In2GaAlSe4S2 (P1)
functional: DFT (r2SCAN)
hole mass (harmonic mean over directions): 0.596 m_e
energy of mixing from In2GaAlSe6 and In2GaAlS6 in the R3 structure: 9.638 meV/atom